First-principles data

When orthorhombic ordered Mg$_{0.5}$Zn$_{0.5}$O (space group Pmc2$_1$, #26) (uniaxially strained by +1% along [100]) is calculated with PET-OMat-S+D3(BJ) (machine-learned potential), the frequency of the lowest Γ-point optical mode (negative values denote imaginary frequencies) is 98.55 cm-1. We ran PET-OMat-S (machine-learned potential) on orthorhombic Ta$_2$TiVC$_4$ (space group Pmmm, #47) and found that its frequency of the lowest Γ-point optical mode (negative values denote imaginary frequencies) is 117.5 cm-1. We ran PET-OMAD-S (machine-learned potential) on hexagonal AuBiS$_2$ (space group P-6m2, #187) and found that its frequency of the lowest Γ-point optical mode (negative values denote imaginary frequencies) is 50.19 cm-1. We ran GGA-PBEsol on wurtzite BeTe (+1.5% [11-20] uniaxial strain, lateral dimensions fixed) and found that its frequency of the lowest Γ-point optical mode (negative values denote imaginary frequencies) is 65.38 cm-1 and its one-third of the trace of the high-frequency dielectric tensor is 7.461. In experiments on unstrained BeTe (zinc blende, F-43m), the electronic permittivity is 7 (298 K, infrared reflection). We ran GGA-PBEsol on rhombohedral ordered Sn$_{0.5}$Ge$_{0.5}$S$_{0.5}$Te$_{0.5}$ (space group R3m, #160) (-3.6% (0001) biaxial strain) and found that its frequency of the lowest Γ-point optical mode (negative values denote imaginary frequencies) is 71.17 cm-1. We ran EAM (force field) on WMoNi3Al7 (space group P312) (remark: doubtful: it relaxed to a cell whose proportions differ from the given one's by over 8%) and found that its frequency of the lowest Γ-point optical mode (negative values denote imaginary frequencies) is 54.24 cm-1. We ran SCAN on rock-salt SnP (space group Fm-3m) (+4.5% uniaxial strain along [001]) and found that its frequency of the lowest Γ-point optical mode (negative values denote imaginary frequencies) is -139.4 cm-1. When monoclinic Si (space group C2/m, #12) is calculated with r²SCAN, the frequency of the lowest Γ-point optical mode (negative values denote imaginary frequencies) is 98.68 cm-1. We ran DFT-LDA on a sheet of HfZrSe4 (+3% uniaxial strain along a shortest lattice vector, other dimensions held) and found that its frequency of the lowest Γ-point optical mode (negative values denote imaginary frequencies) is 50.40 cm-1. When tetragonal NaLuO$_2$ (space group I4$_1$/amd, #141) is calculated with GGA-PBE, the frequency of the lowest Γ-point optical mode (negative values denote imaginary frequencies) is 82.26 cm-1, the one-third of the trace of the high-frequency dielectric tensor is 3.638, the zero-frequency electronic refractive index (directional average) is 1.907 and the extraordinary minus ordinary refractive index is 0.016. We ran GGA-PBEsol on tetragonal SbMoN (space group P4/nmm, #129) and found that its frequency of the lowest Γ-point optical mode (negative values denote imaginary frequencies) is -137.1 cm-1. When cubic LiPdGa$_2$ (space group Fm-3m, #225) (at p = 15 GPa) is calculated with DFT-LDA, the frequency of the lowest Γ-point optical mode (negative values denote imaginary frequencies) is 195.7 cm-1.